Computed values

wurtzite CdSe in P63mc, Pt interstitial (Pt_i)
functional: r²SCAN+rVV10
remark: the spin is unsure; a lower state may be missing
no. of unpaired electrons for defect charge +2: 0.0
no. of unpaired electrons for defect charge +1: 1
no. of unpaired electrons for defect charge 0: 0.0
local magnetic moment on the Pt atom in charge state +1, within its PAW sphere: 0.40 Bohr magnetons

phosphorus on the silicon site near the interface of HfO2/SiO2 on Si0.75Ge0.25(001) strained to silicon, 7.3 Å beneath interface 1 in Si0.75Ge0.25, upper (001) Si0.75Ge0.25–SiO2 interface
functional: HISS
remark: one site in one model; shallow levels aren't counted
stable charge state q for EF anywhere in the Si0.75Ge0.25 band gap: 1 e

amorphous InGaZnO4 with 6.9 OH/nm², band of the symmetric C-H stretch of CH3 bonded to Al (one mode per cell) at the reacting site after the step O-H* + O-AlMe2* → (O)2AlMe* + CH4 (earlier: AlMe3 monomer binds at O-H and loses Me as CH4), simulation cell of 1.2 nm²
functional: rev-vdW-DF2
remark: not checked against measurements; one small patch, and a learned potential made the glass; the product may have lower forms
surface-normal component of the infrared intensity per cell: 2.0 km/mol

interstitial Si near the interface of SiO2 on Si(001) (model 3), d = 5.4 Å into Si from interface 1, 4-fold Si coordination for q = +2, 4-fold for q = -1
functional: r2SCAN
remark: one site in one model; a metastable level in HSE06; its depth differs with its charge; the same calculation in HSE06 missed its lab check
E(+2/+1) − EV, with EV of Si: 0.35 eV

interstitial hydrogen close to the interface between pseudomorphic Al0.5Ga0.5N and GaN(0001), 6.3 Å from interface 1 toward the Al0.5Ga0.5N interior, Ga-face ((0001)) GaN abutting Al0.5Ga0.5N, relaxed to 1 Ga + 1 N bonds at charge +1 and to 2 Al + 1 Ga bonds at charge -1
functional: HSE06
remark: one site in one model; its depth differs with its charge; this method missed its lab check; includes rebonding
mass-weighted distortion ΔQ (+1/-1): 7.5 amu^½ Å

amorphous In-Zn oxide (In:Zn = 2:1), O atom (bonded to 3 In and 1 Zn; 1.74 Å from the defect) at two interstitial H from a split H2 (charge 0; as one H on metal and a hydroxyl; the metals nearest to either H are Zn at 1.6 Å, Zn at 1.7 Å, In at 2.6 Å, Zn at 2.6 Å and In at 2.6 Å)
functional: HSE06 on r²SCAN geometries
remark: such values missed their lab check; a learned potential made the glass
C_Q (e²qQ/h) of ¹⁷O: 3.09 MHz

free-standing (111) slab of polar orthorhombic (Pca21) HfO2 with 2 cation layers, polar axis ∥ c, surface O-to-F exchange (2 F per O) at a coverage of 4 exchanged O per 45 Å² on each face
functional: r²SCAN+rVV10
remark: not checked against measurements; it may have no barrier to the lower form; only metastable; the k-mesh can miss a band edge
Eea relative to the bulk conduction-band edge (positively polarised face): 4.85 eV
electron affinity χ of the negatively poled surface, referenced to the bulk conduction band minimum: 5.26 eV

NbN in P-6m2, Hf diffusing by the vacancy mechanism, substitutional on the Nb site, paired with a Nb vacancy, chemical potentials limited by the elemental phases or spontaneous vacancy formation, competing compounds neglected
functional: optB86b-vdW on r²SCAN geometries
remark: the same calculation in r2SCAN missed its lab check; diffusion in real samples may be far faster
diffusion activation energy at the equilibrium vacancy concentration under Nb-rich conditions: 6.48 eV
diffusion activation energy at the equilibrium vacancy concentration under N-rich conditions: 3.81 eV

Mn2 adsorbed on clean wurtzite ZnO(10-10), best structure from the search, no reaction with the substrate
functional: rev-vdW-DF2
remark: the same calculation in r2SCAN+rVV10 missed its lab check; the intact adatom is only metastable
island binding energy per atom with respect to well-separated adatoms (> 0 if bound): 0.17 eV
single-atom removal energy, referenced to an isolated adatom on the surface: 0.34 eV

adsorbate-free Co (0001) facet, surface Co atom (bonded to 9 Co, and to Cl of the adsorbate; 0.1 Å above the adsorbate-free surface's top heavy atom; one of 5 alike) beside the adsorbed product of the step TiCl4 → TiCl3* + Cl*, θ = 1.19 nm⁻²
functional: RPBE ΔSCF on r²SCAN+rVV10 geometries
remark: its lab check passed, but had no case like this; the product may have lower forms; about the mean of a spin-split line
Co 2p3/2 BE shift from the substrate signal: -0.21 eV

amorphous 3:2:1 indium-gallium-zinc oxide, O atom (neighbours Ga at 1.94 Å (which has 5 O), Ga at 1.96 Å (4 O), In at 2.20 Å (4 O), In at 2.54 Å (6 O); 2.74 Å from the defect) at an O vacancy with one H 2.8 Å away (charge 0; as H on metal; the missing O was bonded to 1 In, 1 Ga and 2 Zn; the metals nearest to the vacant site are Ga at 2.0 Å, In at 2.0 Å, Zn at 2.2 Å, Zn at 2.5 Å and In at 3.6 Å)
functional: HSE06 on r²SCAN geometries
remark: not checked against measurements; a learned potential made the glass; it may ionize in a larger cell; this form is never the stable one in HSE06
A_iso(¹⁷O): -122 MHz
principal value of A(¹⁷O) with the smallest magnitude: -104 MHz
intermediate-magnitude ¹⁷O A-tensor principal component: -105 MHz
¹⁷O hyperfine principal value (largest in magnitude): -157 MHz

amorphous Ga-Zn oxide (Ga:Zn = 5:1), O atom (bonded to 2 Ga and 1 Zn at 1.86 to 1.87 Å), defect-free, quenched sample 7
functional: r²SCAN with semicore states
remark: such values missed their lab check; a learned potential made the glass
C_Q (e²qQ/h) of ¹⁷O: 6.02 MHz

amorphous 2:1:3 indium-gallium-zinc oxide, In atom (neighbours O at 2.14, 2.18, 2.18, 2.19 and 2.25 Å; H at 1.95 Å; nearest metal Zn at 3.06 Å; 1.95 Å from the defect) at an O vacancy holding one H (charge +1; as H on metal; the missing O was bonded to 3 In and 1 Zn; nearest metals In at 2.0 Å, In at 2.1 Å, Zn at 2.5 Å, In at 2.6 Å and Zn at 3.2 Å)
functional: HSE06 on r²SCAN geometries
remark: such values missed their lab check, which had only other elements; a learned potential made the glass
nuclear quadrupole interaction constant C_Q(¹¹⁵In): 107 MHz
asymmetry ηQ of the quadrupole coupling tensor: 0.55

transition state for the gas-phase ligand-exchange reaction TaBr5 + BCl3 → TaBr4Cl + BBrCl2, singlet PES, step 1/2
functional: ωB97X-D3(BJ)
magnitude of the imaginary wavenumber: 106 cm⁻¹
Hirshfeld charge of the first reactant fragment: -0.01 e

the reaction MoO2Cl2* → MoO2Cl* + Cl* on Si-terminated Mo3Si(110) precovered with 7.4 CH3 per nm², 1.35 nm² cell
functional: RPBE//rev-vdW-DF2
remark: the layer has a lower arrangement that the search missed; the saddle has no imaginary mode on a rigid slab; the surface itself rearranges; the layer rearranges into a higher form than its reference, and a lower one may exist
apparent activation energy relative to the gas-phase reactant: 2.47 eV
transition-state destabilization relative to the clean surface, both energies referenced to the gas (positive = less stable): 3.45 eV

NH3 adsorbed on Ir(211) with an F precoverage of 14.6 nm⁻², A = 1.09 nm²
functional: optB88-vdW//rev-vdW-DF2
remark: the same calculation in rev-vdW-DF2 missed its lab check on clean surfaces; the layer has a lower arrangement that the search missed
surface binding energy of the adsorbate, Eb (negative if bound): -2.77 eV

HCO* on Al/Co-terminated CoAl(110) precovered with 3.3 Al(CH3)/nm², A = 0.91 nm²
functional: rev-vdW-DF2
shortest interfacial C–Co bond, adsorbate C to surface Co: 1.86 angstrom
shortest interfacial C–Al bond, adsorbate C to surface Al: 2.49 angstrom
shortest interfacial O–Al bond, adsorbate O to surface Al: 1.94 angstrom
shortest interfacial O–Co bond, adsorbate O to surface Co: 2.06 angstrom
carbon–hydrogen bond length in the adsorbate: 1.11 angstrom
carbon–oxygen bond length in the adsorbate: 1.37 angstrom

reaction ScCp2Cl* → ScCp2* + Cl* on Al/Sc-terminated Al3Sc(111) precovered with 10.3 H per nm², A = 2.03 nm²
functional: rev-vdW-DF2
remark: this method missed its lab check on clean surfaces' barriers
Ea from the adsorbed reactant: 0.57 eV
transition-state destabilization relative to the clean surface, both energies referenced to the gas (positive = less stable): 0.58 eV

Ge(100)-(2×1):Cl (one Cl per dimer atom) with 3.1 O per nm² adsorbed, removal of one surface atom as GeCl(g), cell area 1.28 nm²
functional: RPBE//r²SCAN+rVV10
remark: not checked against measurements; a rebuilt layer, which a real surface needn't reach; an upper bound
removal energy at the easiest site found, with any ligands taken from the surface: 2.57 eV

zircon-type HfSiO4, Hf-site Bi (Bi_Hf), total magnetic moment 0 μB for q = +1 and 1 μB for q = 0
functional: HISS
remark: such barriers missed their lab check, and real ones can be far lower
classical hole trapping barrier from configuration-coordinate potential energy curves, defect charge 0 before capture: 0.47 eV
Marcus barrier for valence-band hole capture by the 0 charge state: 0.33 eV

SnH2(CH3)2 + AlH3 → SnH3(CH3) + AlH2(CH3) (gas-phase ligand exchange)
functional: PW6B95-D3(BJ)//ωB97X-D3(BJ)
remark: not checked against measurements
H(TS) − H(separated reactants) at 298 K on the singlet (S = 0) surface: 23.3 kJ mol⁻¹

Ru substituting for Si at the coincidence interface of Si-terminated CoSi2(111) with Ru(0001), solute coverage 1 atom per 0.86 nm², 7:13 coincidence cell, 5.2° rotation, Ru strained 2% and 2%
functional: RPBE
remark: the same calculation in r2SCAN missed its lab check; an idealized interface, with no sites tried inside the Ru; the conductor would break within itself first
Rice-Wang embrittlement energy per solute atom, signed negative for embrittlers and positive for cohesion enhancers, solute ending up on the CoSi2 fracture surface: -0.55 eV

Zn_5 cluster adsorbed on the α-cristobalite SiO2(101) surface at a coverage of 4.9 single silanols/nm², energetically best mounded or standing shape
functional: r²SCAN+rVV10
shortest Zn-Zn bond length in the cluster: 2.47 angstrom
minimum distance to surface O atoms: 2.19 angstrom
total Bader charge of the cluster: 0.11 e
Hirshfeld net spin population N↑ − N↓ of the cluster: 0.0 Bohr magnetons
adhesion energy relative to the free cluster frozen in its supported geometry (positive = bound): 0.74 eV

Si3H8* → SiH3SiHSiH3* + H* elementary reaction on Si-terminated PtSi ((011) facet, axes b < a < c) with an Cl precoverage of 6.3 per nm², A = 1.58 nm²
functional: harmonic transition-state theory on RPBE//rev-vdW-DF2
remark: the surface itself rearranges
log10 of the reverse rate coefficient in s⁻¹ per surface site at 300 °C, for unit coverages of the reacting species: 8.2
log10(sr) at 300 °C, with sr the reactive sticking coefficient without blocking by the layer: -24.6